Computed values

We ran r²SCAN on the 90 O atoms in amorphous In-Ga-Zn oxide (In:Ga:Zn = 2:1:3) (defect-free, quenched sample 5) (remark: not checked against measurements; a learned potential made the glass) and found that its mean initial-state ΔEB(O 1s) for the 3 sites with O–In coordination number 3 (zero at the mean of all O sites) is -0.42 eV, its mean initial-state O 1s core-level shift (CLS) of the 8 sites with 3 In and 1 Zn nearest neighbours, relative to the mean binding energy of all O sites is 0.02 eV, its average initial-state O 1s binding energy shift of the 11 atoms coordinated by 1 In, 1 Ga and 1 Zn relative to the overall O average is -0.03 eV, its average initial-state O 1s binding energy shift of the 5 atoms coordinated by 1 In, 1 Ga and 2 Zn relative to the overall O average is 0.05 eV, its mean initial-state O 1s core-level shift (CLS) of the 3 sites with 1 In and 2 Zn nearest neighbours, relative to the mean binding energy of all O sites is -0.42 eV and its mean initial-state O 1s core-level shift (CLS) of the 10 sites with 1 In and 3 Zn nearest neighbours, relative to the mean binding energy of all O sites is 0.12 eV.
When the 19 O atoms (those within 4 Å of the defect) at an O vacancy with one H 2.5 Å away (charge -1; as H on metal; the missing O was bonded to 3 Ga; the metals nearest to the vacant site are Ga at 1.1 Å, Ga at 1.6 Å, Ga at 2.5 Å, Ga at 3.1 Å and Ga at 3.4 Å) in Ga₂O₃ in the amorphous phase is calculated with r²SCAN (remark: not checked against measurements; a learned potential made the glass; metals trap two of the electrons; without the cell's charged background, about 0.2 eV higher per unit of positive charge), the average initial-state O 1s core-level binding energy shift relative to the same atoms in the defect-free structure is -0.05 eV.
We ran r²SCAN on the 13 non-hydroxyl O atoms (those within 4 Å of the defect) at interstitial H (charge +1; as a hydroxyl; nearest metals Zn at 2.4 Å, Zn at 2.5 Å, Zn at 2.5 Å, In at 2.6 Å and In at 2.7 Å) in amorphous mixed oxide of indium, gallium and zinc in the atomic proportions 5:1:3 (remark: not checked against measurements; a learned potential made the glass; the structure isn't a minimum in HSE06; includes a lasting rearrangement of the glass; without the cell's charged background, about 0.2 eV higher per unit of positive charge) and found that its average initial-state O 1s core-level binding energy shift relative to the same atoms in the defect-free structure is -0.02 eV.
When the 12 O atoms (those within 4 Å of the defect) at an O vacancy (charge +2; the missing O was bonded to 2 Ga and 1 Zn; nearest metals Ga at 1.9 Å, Zn at 2.3 Å, Ga at 2.6 Å, Zn at 3.2 Å and Zn at 3.2 Å) in amorphous mixed oxide of indium, gallium and zinc in the atomic proportions 1:2:1 is calculated with r²SCAN (remark: not checked against measurements; a learned potential made the glass; without the cell's charged background, about 0.2 eV higher per unit of positive charge), the average initial-state O 1s core-level binding energy shift relative to the same atoms in the defect-free structure is 0.11 eV.